monoclinic Nb<sub>12</sub>O<sub>29</sub>; r2SCAN+rVV10//rev-vdW-DF2 (remark: not checked against measurements; has imaginary modes; open d shells are described poorly without a U); harmonic ΔG of formation from Nb(s) + O<sub>2</sub>(g) at 200 °C and 1 bar O<sub>2</sub>: -2.583 eV atom⁻¹; harmonic ΔG of formation from Nb(s) + O<sub>2</sub>(g) at 300 °C and 1 bar O<sub>2</sub>: -2.519 eV atom⁻¹; harmonic ΔG of formation from Nb(s) + O<sub>2</sub>(g) at 400 °C and 1 bar O<sub>2</sub>: -2.455 eV atom⁻¹
tetragonal Al<sub>21</sub>Pd<sub>8</sub> (space group I4<sub>1</sub>/a); optB88-vdW//rev-vdW-DF2 (remark: not checked against measurements; counts from a falsely ferromagnetic state of an element); Gibbs energy of formation, harmonic approximation, 200 °C: -0.553 eV atom⁻¹; Gibbs energy of formation, harmonic approximation, 300 °C: -0.551 eV atom⁻¹; Gibbs energy of formation, harmonic approximation, 400 °C: -0.550 eV atom⁻¹
monoclinic ZrO2 (space group P21/c); RPBE//rev-vdW-DF2 (remark: not checked against measurements); harmonic ΔG of formation from Zr(s) + O<sub>2</sub>(g) at 200 °C and 1 bar O<sub>2</sub>: -2.895 eV atom⁻¹; harmonic ΔG of formation from Zr(s) + O<sub>2</sub>(g) at 300 °C and 1 bar O<sub>2</sub>: -2.830 eV atom⁻¹; harmonic ΔG of formation from Zr(s) + O<sub>2</sub>(g) at 400 °C and 1 bar O<sub>2</sub>: -2.767 eV atom⁻¹
L10 PdZn (space group P4/mmm); RPBE//rev-vdW-DF2 (remark: not checked against measurements; counts from a falsely ferromagnetic state of an element); Gibbs energy of formation, harmonic approximation, 200 °C: -0.537 eV atom⁻¹; Gibbs energy of formation, harmonic approximation, 300 °C: -0.534 eV atom⁻¹; Gibbs energy of formation, harmonic approximation, 400 °C: -0.531 eV atom⁻¹
tetragonal Hf<sub>3</sub>Si<sub>2</sub> (space group P4/mbm); rev-vdW-DF2 (remark: not checked against measurements); Gibbs energy of formation, harmonic approximation, 200 °C: -0.767 eV atom⁻¹; Gibbs energy of formation, harmonic approximation, 300 °C: -0.764 eV atom⁻¹; Gibbs energy of formation, harmonic approximation, 400 °C: -0.760 eV atom⁻¹
monoclinic Cl<sub>4</sub>Ti (space group P2<sub>1</sub>/c); rev-vdW-DF2 (remark: not checked against measurements; has imaginary modes); harmonic ΔG of formation from Ti(s) + Cl<sub>2</sub>(g) at 200 °C and 1 bar Cl<sub>2</sub>: -1.461 eV atom⁻¹; harmonic ΔG of formation from Ti(s) + Cl<sub>2</sub>(g) at 300 °C and 1 bar Cl<sub>2</sub>: -1.407 eV atom⁻¹; harmonic ΔG of formation from Ti(s) + Cl<sub>2</sub>(g) at 400 °C and 1 bar Cl<sub>2</sub>: -1.354 eV atom⁻¹
orthorhombic B<sub>3</sub>V<sub>2</sub> (space group Cmcm); r2SCAN+rVV10//rev-vdW-DF2 (remark: not checked against measurements); Gibbs energy of formation, harmonic approximation, 200 °C: -0.840 eV atom⁻¹; Gibbs energy of formation, harmonic approximation, 300 °C: -0.835 eV atom⁻¹; Gibbs energy of formation, harmonic approximation, 400 °C: -0.830 eV atom⁻¹
hexagonal B<sub>2</sub>V; RPBE//rev-vdW-DF2 (remark: not checked against measurements); Gibbs energy of formation, harmonic approximation, 200 °C: -0.711 eV atom⁻¹; Gibbs energy of formation, harmonic approximation, 300 °C: -0.708 eV atom⁻¹; Gibbs energy of formation, harmonic approximation, 400 °C: -0.704 eV atom⁻¹
FeB-type SiTi (space group Pnma); r2SCAN+rVV10//rev-vdW-DF2 (remark: not checked against measurements); Gibbs energy of formation, harmonic approximation, 200 °C: -0.801 eV atom⁻¹; Gibbs energy of formation, harmonic approximation, 300 °C: -0.796 eV atom⁻¹; Gibbs energy of formation, harmonic approximation, 400 °C: -0.791 eV atom⁻¹
monoclinic C<sub>5</sub>Nb<sub>6</sub>; r2SCAN+rVV10//rev-vdW-DF2 (remark: not checked against measurements); Gibbs energy of formation, harmonic approximation, 200 °C: -0.721 eV atom⁻¹; Gibbs energy of formation, harmonic approximation, 300 °C: -0.717 eV atom⁻¹; Gibbs energy of formation, harmonic approximation, 400 °C: -0.713 eV atom⁻¹
B33 AlZr; optB88-vdW//rev-vdW-DF2 (remark: not checked against measurements); Gibbs energy of formation, harmonic approximation, 200 °C: -0.449 eV atom⁻¹; Gibbs energy of formation, harmonic approximation, 300 °C: -0.444 eV atom⁻¹; Gibbs energy of formation, harmonic approximation, 400 °C: -0.439 eV atom⁻¹
Ru2Si3 (space group Pbcn); optB88-vdW//rev-vdW-DF2 (remark: not checked against measurements); Gibbs energy of formation, harmonic approximation, 200 °C: -0.506 eV atom⁻¹; Gibbs energy of formation, harmonic approximation, 300 °C: -0.506 eV atom⁻¹; Gibbs energy of formation, harmonic approximation, 400 °C: -0.506 eV atom⁻¹
sapphire (Al<sub>2</sub>O<sub>3</sub>); r2SCAN+rVV10//rev-vdW-DF2 (remark: not checked against measurements); harmonic ΔG of formation from Al(s) + O<sub>2</sub>(g) at 200 °C and 1 bar O<sub>2</sub>: -3.043 eV atom⁻¹; harmonic ΔG of formation from Al(s) + O<sub>2</sub>(g) at 300 °C and 1 bar O<sub>2</sub>: -2.980 eV atom⁻¹; harmonic ΔG of formation from Al(s) + O<sub>2</sub>(g) at 400 °C and 1 bar O<sub>2</sub>: -2.916 eV atom⁻¹
orthorhombic CNb<sub>2</sub> (space group Pnma); optB88-vdW//rev-vdW-DF2 (remark: not checked against measurements); Gibbs energy of formation, harmonic approximation, 200 °C: -0.516 eV atom⁻¹; Gibbs energy of formation, harmonic approximation, 300 °C: -0.510 eV atom⁻¹; Gibbs energy of formation, harmonic approximation, 400 °C: -0.505 eV atom⁻¹
B2 ScAl (space group Pm-3m); RPBE//rev-vdW-DF2 (remark: not checked against measurements); Gibbs energy of formation, harmonic approximation, 200 °C: -0.416 eV atom⁻¹; Gibbs energy of formation, harmonic approximation, 300 °C: -0.413 eV atom⁻¹; Gibbs energy of formation, harmonic approximation, 400 °C: -0.409 eV atom⁻¹
trigonal C<sub>5</sub>V<sub>6</sub> (space group P3<sub>1</sub>12); optB88-vdW//rev-vdW-DF2 (remark: not checked against measurements); Gibbs energy of formation, harmonic approximation, 200 °C: -0.600 eV atom⁻¹; Gibbs energy of formation, harmonic approximation, 300 °C: -0.594 eV atom⁻¹; Gibbs energy of formation, harmonic approximation, 400 °C: -0.588 eV atom⁻¹
rock-salt NSc (space group Fm-3m); RPBE//rev-vdW-DF2 (remark: not checked against measurements); harmonic ΔG of formation from Sc(s) + N<sub>2</sub>(g) at 200 °C and 1 bar N<sub>2</sub>: -1.475 eV atom⁻¹; harmonic ΔG of formation from Sc(s) + N<sub>2</sub>(g) at 300 °C and 1 bar N<sub>2</sub>: -1.425 eV atom⁻¹; harmonic ΔG of formation from Sc(s) + N<sub>2</sub>(g) at 400 °C and 1 bar N<sub>2</sub>: -1.375 eV atom⁻¹
C54-Si<sub>2</sub>Ti; r2SCAN+rVV10//rev-vdW-DF2 (remark: not checked against measurements); Gibbs energy of formation, harmonic approximation, 200 °C: -0.551 eV atom⁻¹; Gibbs energy of formation, harmonic approximation, 300 °C: -0.550 eV atom⁻¹; Gibbs energy of formation, harmonic approximation, 400 °C: -0.548 eV atom⁻¹
Cu15Si4 (space group I-43d); RPBE//rev-vdW-DF2 (remark: not checked against measurements); Gibbs energy of formation, harmonic approximation, 200 °C: -0.082 eV atom⁻¹; Gibbs energy of formation, harmonic approximation, 300 °C: -0.086 eV atom⁻¹; Gibbs energy of formation, harmonic approximation, 400 °C: -0.089 eV atom⁻¹
AlB2-type B<sub>2</sub>Ti; rev-vdW-DF2 (remark: not checked against measurements); Gibbs energy of formation, harmonic approximation, 200 °C: -1.067 eV atom⁻¹; Gibbs energy of formation, harmonic approximation, 300 °C: -1.063 eV atom⁻¹; Gibbs energy of formation, harmonic approximation, 400 °C: -1.058 eV atom⁻¹
monoclinic Cl<sub>2</sub>MoO<sub>2</sub> (space group Cc); rev-vdW-DF2 (remark: not checked against measurements; has imaginary modes); harmonic-approximation Gibbs energy of formation, T = 200 °C, references solid Mo, p(O<sub>2</sub>) = 1 bar and p(Cl<sub>2</sub>) = 1 bar: -1.267 eV atom⁻¹; harmonic-approximation Gibbs energy of formation, T = 300 °C, references solid Mo, p(O<sub>2</sub>) = 1 bar and p(Cl<sub>2</sub>) = 1 bar: -1.202 eV atom⁻¹; harmonic-approximation Gibbs energy of formation, T = 400 °C, references solid Mo, p(O<sub>2</sub>) = 1 bar and p(Cl<sub>2</sub>) = 1 bar: -1.139 eV atom⁻¹
monoclinic Br<sub>2</sub>MoO<sub>2</sub> (space group Cc); optB88-vdW//rev-vdW-DF2 (remark: not checked against measurements; has imaginary modes); harmonic-approximation Gibbs energy of formation, T = 200 °C, references solid Mo, p(O<sub>2</sub>) = 1 bar and p(Br<sub>2</sub>) = 1 bar: -1.238 eV atom⁻¹; harmonic-approximation Gibbs energy of formation, T = 300 °C, references solid Mo, p(O<sub>2</sub>) = 1 bar and p(Br<sub>2</sub>) = 1 bar: -1.173 eV atom⁻¹; harmonic-approximation Gibbs energy of formation, T = 400 °C, references solid Mo, p(O<sub>2</sub>) = 1 bar and p(Br<sub>2</sub>) = 1 bar: -1.108 eV atom⁻¹
C40 Si<sub>2</sub>V; optB88-vdW//rev-vdW-DF2 (remark: not checked against measurements); Gibbs energy of formation, harmonic approximation, 200 °C: -0.302 eV atom⁻¹; Gibbs energy of formation, harmonic approximation, 300 °C: -0.297 eV atom⁻¹; Gibbs energy of formation, harmonic approximation, 400 °C: -0.293 eV atom⁻¹
epsilon-NTa (space group P-62m); optB88-vdW//rev-vdW-DF2 (remark: not checked against measurements); harmonic ΔG of formation from Ta(s) + N<sub>2</sub>(g) at 200 °C and 1 bar N<sub>2</sub>: -1.082 eV atom⁻¹; harmonic ΔG of formation from Ta(s) + N<sub>2</sub>(g) at 300 °C and 1 bar N<sub>2</sub>: -1.031 eV atom⁻¹; harmonic ΔG of formation from Ta(s) + N<sub>2</sub>(g) at 400 °C and 1 bar N<sub>2</sub>: -0.980 eV atom⁻¹
CrB-type BV; optB88-vdW//rev-vdW-DF2 (remark: not checked against measurements); Gibbs energy of formation, harmonic approximation, 200 °C: -0.783 eV atom⁻¹; Gibbs energy of formation, harmonic approximation, 300 °C: -0.776 eV atom⁻¹; Gibbs energy of formation, harmonic approximation, 400 °C: -0.769 eV atom⁻¹
monoclinic Al<sub>45</sub>V<sub>7</sub> (space group C2/m); rev-vdW-DF2 (remark: not checked against measurements); Gibbs energy of formation, harmonic approximation, 200 °C: -0.137 eV atom⁻¹; Gibbs energy of formation, harmonic approximation, 300 °C: -0.133 eV atom⁻¹; Gibbs energy of formation, harmonic approximation, 400 °C: -0.129 eV atom⁻¹
orthorhombic Al<sub>3</sub>Ni (space group Pnma); RPBE//rev-vdW-DF2 (remark: not checked against measurements); Gibbs energy of formation, harmonic approximation, 200 °C: -0.382 eV atom⁻¹; Gibbs energy of formation, harmonic approximation, 300 °C: -0.379 eV atom⁻¹; Gibbs energy of formation, harmonic approximation, 400 °C: -0.376 eV atom⁻¹
Sc3P (space group Pnma); r2SCAN+rVV10//rev-vdW-DF2 (remark: not checked against measurements; counts from a magnetic state of an element, which rev-vdW-DF2 finds nonmagnetic); ΔG<sub>f</sub>(200 °C) in the harmonic approximation, relative to solid Sc and black P: -0.905 eV atom⁻¹; ΔG<sub>f</sub>(300 °C) in the harmonic approximation, relative to solid Sc and black P: -0.902 eV atom⁻¹; ΔG<sub>f</sub>(400 °C) in the harmonic approximation, relative to solid Sc and black P: -0.900 eV atom⁻¹
monoclinic Al<sub>4</sub>Mo (space group Cm); rev-vdW-DF2 (remark: not checked against measurements); Gibbs energy of formation, harmonic approximation, 200 °C: -0.225 eV atom⁻¹; Gibbs energy of formation, harmonic approximation, 300 °C: -0.221 eV atom⁻¹; Gibbs energy of formation, harmonic approximation, 400 °C: -0.217 eV atom⁻¹
α-AlF<sub>3</sub> (space group R-3c); rev-vdW-DF2 (remark: not checked against measurements); harmonic ΔG of formation from Al(s) + F<sub>2</sub>(g) at 200 °C and 1 bar F<sub>2</sub>: -3.332 eV atom⁻¹; harmonic ΔG of formation from Al(s) + F<sub>2</sub>(g) at 300 °C and 1 bar F<sub>2</sub>: -3.265 eV atom⁻¹; harmonic ΔG of formation from Al(s) + F<sub>2</sub>(g) at 400 °C and 1 bar F<sub>2</sub>: -3.199 eV atom⁻¹
Nb5P3 (space group Pnma); rev-vdW-DF2 (remark: not checked against measurements); ΔG<sub>f</sub>(200 °C) in the harmonic approximation, relative to solid Nb and black P: -0.881 eV atom⁻¹; ΔG<sub>f</sub>(300 °C) in the harmonic approximation, relative to solid Nb and black P: -0.875 eV atom⁻¹; ΔG<sub>f</sub>(400 °C) in the harmonic approximation, relative to solid Nb and black P: -0.869 eV atom⁻¹
monoclinic I<sub>3</sub>Pt (space group C2/c); rev-vdW-DF2 (remark: not checked against measurements); harmonic ΔG of formation from Pt(s) + I2(g) at 200 °C and 1 bar I2: -0.126 eV atom⁻¹; harmonic ΔG of formation from Pt(s) + I2(g) at 300 °C and 1 bar I2: -0.066 eV atom⁻¹; harmonic ΔG of formation from Pt(s) + I2(g) at 400 °C and 1 bar I2: -0.008 eV atom⁻¹